- amorphous Ga-Zn mixed oxide with a molar Ga-to-Zn ratio of 1:5, Ga atom (bonded to 4 O; 3.06 Å from the defect) at an O vacancy holding one H (charge -1; as H on metal; the missing O was bonded to 4 Zn; nearest metals Zn at 1.7 Å, Zn at 2.1 Å, Zn at 2.2 Å, Zn at 2.7 Å and Ga at 3.1 Å): LAK on r²SCAN geometries (remark: such values missed their lab check; a learned potential made the glass; it may ionize in a larger cell; metals trap two of the electrons, and in HSE06 such forms are almost never as stable as charge +1) quadrupole coupling C_Q of ⁷¹Ga -18.3 MHz
- amorphous Si₃N₄, surface groups: 4.3 NH₂/nm² + 4.3 NH/nm², reaction [C2H4S2]H* + MoCl5 → [C2H4S2]MoCl4* + HCl at a full inhibitor layer of 1,2-ethanedithiol (bound by ethanedithiol + NH2* → C2H5S2* + NH3; 3.4 per nm²), slab cell with a surface area of 1.16 nm²: r²SCAN+rVV10 (remark: one patch of a glass that a learned potential made; the reference layer relaxed to a lower form; the slab has a lower form) Bader charge of the reacting S atom at the transition state -0.25 e, Bader charge of the reacting H atom at the transition state 0.34 e, Bader charge of the reacting Mo atom at the transition state 2.00 e, Bader charge of the reacting Cl atom at the transition state -0.46 e
- second transition state in the aqueous cleavage of the Ge-O bond of Ge(OGeH3)(OH)2-OGeH3 (a cluster model of GeO2) by H2O2 (keeping its O-O bond), 3 further explicit waters, etchant at 1 mol/L, associative path; at this point: Ge-O breaks: B3LYP-D4/C-PCM Ge-O distance (bond to the leaving group) 2.515 Å, magnitude of the imaginary frequency 56 cm-1
- a-InGaZnO₄ (low density, 5.24 g/cc), O atom (bonded to 2 In and 1 Zn at 1.88 to 2.08 Å), pristine, quenched model 8: LAK on r²SCAN geometries (remark: such values missed their lab check; a learned potential made the glass) quadrupole coupling C_Q of ¹⁷O 4.93 MHz
- gas-phase reaction Sc(OiPr)3 → Sc(OH)(OiPr)2 + propene: transition-state theory on ωB97M(2)//PBE0-D3(BJ) (remark: not checked against measurements) log10 of the high-pressure rate constant in s⁻¹ (200 °C) -17.7, log10 of the high-pressure rate constant in s⁻¹ (300 °C) -12.3, log10 of the high-pressure rate constant in s⁻¹ (400 °C) -8.5
- bixbyite In₂O₃, calcium replacing indium (Ca_In), In position of site symmetry C2, defect charge -1, defect density 1E20/cm³, electron-phonon scattering not included: PBEsol (partly with r²SCAN force constants) + T-matrix and Boltzmann transport (remark: the same calculation in r2SCAN missed its lab check on dopants that give free carriers; the defect's scattering is probably a little low) lattice thermal conductivity at 300 K (free paths limited by boundaries to 20 nm) 3.48 W/(m K), lattice thermal conductivity at 300 K (free paths limited by boundaries to 100 nm) 5.83 W/(m K), lattice thermal conductivity at 300 K (free paths limited by boundaries to 1000 nm) 9.80 W/(m K)
- Si3Ge (P-4m2) with In on 0.694% of the Si sites (2.5×10²⁰ cm⁻³), ordered alloy, periodic array of neutral dopants, site beside 2 Si and 2 Ge, at the undoped r2SCAN lattice, site symmetry mm2, no spin-orbit coupling: TASK on r²SCAN geometries (remark: the same calculation in HSE06 missed its lab check; another form is close in energy, and other methods may prefer it) optical effective mass (undoped host with as many holes in rigid bands) 0.286 m_e, unscreened plasma energy (undoped host with as many holes in rigid bands) 1.10 eV
- anatase polymorph of TiO₂ with 1 O-site vacancy and substitution of 1 Ti by Mg per 12 formula units, energetically preferred among sampled configurations, mechanically free, P1 structure, axes a ≤ b of the anatase parent cell: DFT (PBEsol) (remark: the same calculation in r2SCAN+rVV10 missed its lab check) soft-mode frequency along a 271 cm-1, soft-mode frequency along b 109 cm-1, soft-mode frequency along c 326 cm-1, soft-mode share of the ionic permittivity along a 0.31, soft-mode share of the ionic permittivity along b 0.17, soft-mode share of the ionic permittivity along c 0.17